First-principles data

| Formula | Space group | Functional | Occupation n_4p per Ge atom | Occupied Ge 4p band centre relative to E_F [eV] | Occupation n_2p per B atom | Occupied B 2p band centre relative to E_F [eV] |
|---|---|---|---|---|---|---|
| B₂GeTa₄W | I4/mcm, #140 | DFT (r2SCAN) | 3.0 | -4.41 | 2.6 | -4.23 |